First-principles data

Si2 Ta2 Ti1(100) surface (space group P4/mbm, tetragonal), slab thickness = 13.2 Å / DFT (r2SCAN) / mean distance to the nearest neighbour: 2.512 Å / distance between the film's outermost nuclei: 11.81 Å / shortest distance between two atoms: 2.400 Å
Hf1 N4 Nb1 Ta2(11-20) surface (space group P3m1, trigonal), slab thickness = 7.5 Å / DFT (r2SCAN) / mean distance to the nearest neighbour: 2.102 Å / distance between the film's outermost nuclei: 6.085 Å / shortest distance between two atoms: 1.987 Å
Al5 Co1(10-10) surface (space group P-3m1, trigonal), slab thickness = 12.1 Å / DFT-PBEsol / mean distance to the nearest neighbour: 2.573 Å / distance between the film's outermost nuclei: 11.74 Å / shortest distance between two atoms: 2.364 Å
Sc2Zn2Sn (space group P4/mbm), (100) surface, 10.2 Å film / DFT (r2SCAN) / mean distance to the nearest neighbour: 2.671 Å / distance between the film's outermost nuclei: 8.946 Å / shortest distance between two atoms: 2.424 Å
Ag1 Ir1 La2(10-10) surface (space group R-3m, rhombohedral), slab thickness = 12.1 Å / DFT (r2SCAN) / mean distance to the nearest neighbour: 2.878 Å / distance between the film's outermost nuclei: 11.38 Å / shortest distance between two atoms: 2.724 Å
Ag1 F12 Ta2 (space group P-1, triclinic), ultrathin sheet, 2 layers thick / r²SCAN+D3(BJ) / mean distance to the nearest neighbour: 1.919 Å / height between the outermost atoms: 16.37 Å / mean spacing of the layers: 8.602 Å
Ag1 Co2(10-10) surface (space group P-3m1, trigonal), slab thickness = 9.1 Å / DFT (r2SCAN) / mean distance to the nearest neighbour: 2.465 Å / distance between the film's outermost nuclei: 8.377 Å / shortest distance between two atoms: 2.362 Å
As1 Cd1 In1 S1(11-20) surface (space group R3m, rhombohedral), slab thickness = 10.6 Å / hybrid DFT (HSE06) / mean distance to the nearest neighbour: 2.540 Å / distance between the film's outermost nuclei: 9.202 Å / shortest distance between two atoms: 2.459 Å
Ge2 Mo1 Pt2 Si1(110) surface (space group Pmc2$_1$, orthorhombic), slab thickness = 9.9 Å / DFT (r2SCAN) / mean distance to the nearest neighbour: 2.448 Å / distance between the film's outermost nuclei: 9.490 Å / shortest distance between two atoms: 2.382 Å
Be2ZnTe3 (space group Cc), (010) surface, 12.2 Å film / hybrid DFT (HSE06) / mean distance to the nearest neighbour: 2.444 Å / distance between the film's outermost nuclei: 10.54 Å / shortest distance between two atoms: 2.358 Å
Cl1 I1 Rb1(100) surface (space group P-1, triclinic), slab thickness = 18.3 Å / DFT (r2SCAN) / mean distance to the nearest neighbour: 3.027 Å / distance between the film's outermost nuclei: 16.17 Å / shortest distance between two atoms: 2.764 Å
P1 Pd4(001) surface (space group I4$_1$/a, tetragonal), slab thickness = 11.1 Å / DFT (r2SCAN) / mean distance to the nearest neighbour: 2.276 Å / distance between the film's outermost nuclei: 9.921 Å / shortest distance between two atoms: 2.216 Å